First-principles data

[HSE06 on r2SCAN geometries] low-density amorphous InGaZnO₄ (5.53 g/cm³), O atom (bonded to 1 Ga and 2 Zn; 3.03 Å from the defect) at an O vacancy holding one H (charge -1; as H on metal; the missing O was bonded to 1 In and 2 Zn; nearest metals Zn at 1.2 Å, In at 1.9 Å, Zn at 2.1 Å, Ga at 3.1 Å and Zn at 3.7 Å) (remark: such values missed their lab check; a learned potential made the glass; metals trap two of the electrons, and in HSE06 such forms are almost never as stable as charge +1; includes a lasting rearrangement of the glass): ¹⁷O quadrupole coupling constant (C_Q) = 4.87 MHz
[r²SCAN] amorphous InGaZnO_x (In/Ga/Zn molar ratio 2/1/3), O atom (bonded to 2 In and 1 Zn at 1.96 to 2.21 Å), quenched structure 1, no defects (remark: such values missed their lab check; a learned potential made the glass): ¹⁷O quadrupole coupling constant (C_Q) = 4.97 MHz, asymmetry parameter η of the electric field gradient tensor = 0.41
[HSE06 on r2SCAN geometries] a-Ga-Zn-O (cation ratio Ga:Zn = 1:1), O atom (bonded to 3 Ga and 1 Zn at 1.81 to 2.32 Å), quenched structure 1, no defects (remark: such values missed their lab check; a learned potential made the glass): ¹⁷O quadrupole coupling constant (C_Q) = -3.27 MHz
[r²SCAN] amorphous In-Ga-Zn oxide (In:Ga:Zn = 4:2:3), O atom (bonded to 2 In and 1 Ga; 3.29 Å from the defect) at interstitial H (charge -1; as a hydroxyl; nearest metals Zn at 2.4 Å, Zn at 2.4 Å, Ga at 2.5 Å, Zn at 2.6 Å and Ga at 2.8 Å) (remark: such values missed their lab check; a learned potential made the glass; it may ionize in a larger cell; metals trap two of the electrons, and in HSE06 such forms are almost never as stable as charge +1): ¹⁷O quadrupole coupling constant (C_Q) = 3.97 MHz, asymmetry parameter η of the electric field gradient tensor = 0.41
[HSE06 on r2SCAN geometries] amorphous InGaZnO_x (In/Ga/Zn molar ratio 2/1/1), O atom (bonded to 2 Ga and 1 Zn; to 1 In, 2 Ga and 1 Zn without the defect; 2.69 Å from the defect) at an O vacancy (charge +2; the missing O was bonded to 2 Ga and 1 Zn; nearest metals Zn at 2.0 Å, Ga at 2.2 Å, Ga at 2.3 Å, Ga at 2.5 Å and Ga at 3.3 Å) (remark: such values missed their lab check; a learned potential made the glass): ¹⁷O quadrupole coupling constant (C_Q) = -3.63 MHz
[r²SCAN] amorphous InGaZnO_x (In/Ga/Zn molar ratio 5/1/6), O atom (bonded to 2 In, 1 Ga and 1 Zn at 1.84 to 2.27 Å), quenched structure 3, no defects (remark: such values missed their lab check; a learned potential made the glass): ¹⁷O quadrupole coupling constant (C_Q) = 2.54 MHz, asymmetry parameter η of the electric field gradient tensor = 0.63
[LAK on r2SCAN geometries] In₂O₃ (amorphous), O atom (bonded to 4 In at 2.17 to 2.22 Å), quenched structure 4, no defects (remark: such values missed their lab check; a learned potential made the glass): ¹⁷O quadrupole coupling constant (C_Q) = -1.97 MHz
[LAK on r2SCAN geometries] a-Ga-Zn-O (cation ratio Ga:Zn = 5:1), O atom (bonded to 3 Ga; 3.06 Å from the defect) at interstitial H (charge -1; as H on metal; nearest metals Ga at 1.6 Å, Ga at 2.4 Å, Ga at 2.9 Å, Ga at 3.0 Å and Zn at 3.1 Å) (remark: such values missed their lab check; a learned potential made the glass; usually not the lowest form at this charge): ¹⁷O quadrupole coupling constant (C_Q) = 2.84 MHz
[HSE06 on r2SCAN geometries] a-In-Zn-O (cation ratio In:Zn = 2:1), O atom (bonded to 1 In and 3 Zn; 3.47 Å from the defect) at interstitial H (charge -1; as a hydroxyl; nearest metals Zn at 2.2 Å, In at 2.6 Å, Zn at 2.9 Å, In at 3.1 Å and In at 3.1 Å) (remark: such values missed their lab check; a learned potential made the glass; the structure isn't a minimum in HSE06; it may ionize in a larger cell; metals trap two of the electrons, and in HSE06 such forms are almost never as stable as charge +1; includes a lasting rearrangement of the glass): ¹⁷O quadrupole coupling constant (C_Q) = -1.22 MHz
[LAK on r2SCAN geometries] a-In-Zn-O (cation ratio In:Zn = 1:3), O atom (bonded to 1 In and 3 Zn; to 1 In and 2 Zn without the defect; 3.13 Å from the defect) at an O vacancy holding one H (charge -1; as H on metal; the missing O was bonded to 4 Zn; nearest metals Zn at 1.3 Å, Zn at 1.7 Å, Zn at 1.7 Å, Zn at 2.8 Å and In at 3.3 Å) (remark: such values missed their lab check; a learned potential made the glass; it may ionize in a larger cell; metals trap two of the electrons, and in HSE06 such forms are almost never as stable as charge +1; includes a lasting rearrangement of the glass): ¹⁷O quadrupole coupling constant (C_Q) = 2.03 MHz
[LAK on r2SCAN geometries] amorphous InGaZnO_x (In/Ga/Zn molar ratio 3/1/1), O atom (bonded to 1 In and 2 Ga; 3.77 Å from the defect) at interstitial H (charge +1; as a hydroxyl; nearest metals In at 2.6 Å, In at 2.7 Å, In at 2.8 Å, Ga at 2.8 Å and In at 3.0 Å) (remark: such values missed their lab check; a learned potential made the glass): ¹⁷O quadrupole coupling constant (C_Q) = 4.35 MHz
[HSE06 on r2SCAN geometries] amorphous InGaZnO_x (In/Ga/Zn molar ratio 1/1/2), O atom (bonded to 1 In, 1 Ga and 1 Zn; 2.55 Å from the defect) at interstitial H (charge -1; as H on metal; nearest metals Ga at 1.6 Å, Ga at 2.4 Å, In at 2.4 Å, Zn at 2.5 Å and Zn at 3.2 Å) (remark: such values missed their lab check; a learned potential made the glass; usually not the lowest form at this charge; the sign means little, as η is near 1): ¹⁷O quadrupole coupling constant (C_Q) = -5.22 MHz